First-principles data

Q: What does r2SCAN meta-GGA give for Mn3Pt4Ga (I4/mmm, No. 139)?
A: The DOS(E_F) is 0.19 per eV per atom.

Q: What does r2SCAN+rVV10 give for RbBeTiTe3 (P21/m, No. 11)?
A: The DOS(E_F) is 0.10 per eV per atom.

Task: estimate the r2SCAN meta-GGA result for Sc6RuGe2 (P-62m, No. 189).
Answer: DOS(E_F) 0.53 per eV per atom

Task: estimate the r2SCAN+rVV10 result for ordered W0.5Mo0.5Te0.5SeS0.5 (P3m1, No. 156).
Answer: DOS(E_F) 0.055 per eV per atom

Task: estimate the r2SCAN meta-GGA result for Ni6PtB3 (P21/m, No. 11).
Answer: DOS(E_F) 0.49 per eV per atom

Q: What does r2SCAN meta-GGA give for PtAuIn4 (P4/mmm, No. 123)?
A: The DOS(E_F) is 0.33 per eV per atom.

Q: What does r2SCAN meta-GGA give for Hf2PtP2 (P63/mmc, No. 194)?
A: The DOS(E_F) is 0.20 per eV per atom.

Q: What does r2SCAN meta-GGA give for ordered SrCu2Ge1.5Si0.5 (P-4m2, No. 115)?
A: The DOS(E_F) is 0.38 per eV per atom.

Q: What does r2SCAN meta-GGA give for Mg3TiRh4 (R-3m, No. 166)?
A: The DOS(E_F) is 0.41 per eV per atom.

Task: estimate the r2SCAN meta-GGA result for V4SiC2As (P-6m2).
Answer: DOS(E_F) 0.63 per eV per atom

Task: estimate the r2SCAN meta-GGA result for La4Pt3Sn (Pmm2, No. 25).
Answer: DOS(E_F) 0.60 per eV per atom

Task: estimate the r2SCAN meta-GGA result for Ba2NiCuZn6 (Fm-3m, No. 225).
Answer: DOS(E_F) 0.57 per eV per atom

Task: estimate the r2SCAN meta-GGA result for Fe2CrAl (P4mm, No. 99).
Answer: DOS(E_F) 0.43 per eV per atom

Q: What does r2SCAN meta-GGA give for Ir4Ge5 (P21/m, No. 11)?
A: The DOS(E_F) is 0.16 per eV per atom.

Q: What does r2SCAN meta-GGA give for La3CuAl3Ge2 (P-62m)?
A: The DOS(E_F) is 0.48 per eV per atom.

Task: estimate the r2SCAN meta-GGA result for WRu2Ir (Amm2, No. 38).
Answer: DOS(E_F) 0.63 per eV per atom

Q: What does r2SCAN meta-GGA give for V2MnFe (P4/mmm, No. 123)?
A: The DOS(E_F) is 0.40 per eV per atom.

Task: estimate the r2SCAN meta-GGA result for Ti4BC2 (Cmcm, No. 63).
Answer: DOS(E_F) 0.53 per eV per atom

Task: estimate the r2SCAN meta-GGA result for BaPdSi3 (I4mm, No. 107).
Answer: DOS(E_F) 0.35 per eV per atom

Q: What does r2SCAN meta-GGA give for Hf3CSe3 (P21/m, No. 11)?
A: The DOS(E_F) is 0.20 per eV per atom.

Q: What does r2SCAN meta-GGA give for TiNiCuGa (F-43m, No. 216)?
A: The DOS(E_F) is 0.41 per eV per atom.

Q: What does r2SCAN meta-GGA give for La3Pd2Sn3 (Cmcm, No. 63)?
A: The DOS(E_F) is 0.39 per eV per atom.

Q: What does r2SCAN meta-GGA give for Hf2ZrPt (P4/mmm, No. 123)?
A: The DOS(E_F) is 0.79 per eV per atom.

Q: What does r2SCAN+rVV10 give for InZrTe2 (R3m, No. 160)?
A: The DOS(E_F) is 0.59 per eV per atom.

Task: estimate the r2SCAN meta-GGA result for TiCoNi2 (P4/mmm, No. 123).
Answer: DOS(E_F) 0.43 per eV per atom

Q: What does r2SCAN meta-GGA give for Rh2IrGa4 (Cmmm, No. 65)?
A: The DOS(E_F) is 0.38 per eV per atom.

Q: What does r2SCAN meta-GGA give for YMg2Al2 (I4/mmm)?
A: The DOS(E_F) is 0.32 per eV per atom.

Task: estimate the r2SCAN meta-GGA result for Nb5PdPt4 (P4/mmm, No. 123).
Answer: DOS(E_F) 0.60 per eV per atom

Task: estimate the r2SCAN+rVV10 result for BaPtAuBiSb (P21/m, No. 11).
Answer: DOS(E_F) 0.33 per eV per atom

Q: What does r2SCAN meta-GGA give for Y5Au2Bi (I4/mcm, No. 140)?
A: The DOS(E_F) is 0.87 per eV per atom.

Q: What does r2SCAN meta-GGA give for Ho2NiGe6 (Amm2, No. 38)?
A: The DOS(E_F) is 0.21 per eV per atom.

Q: What does r2SCAN+rVV10 give for PtRh2Te6 (P-31m)?
A: The DOS(E_F) is 0.37 per eV per atom.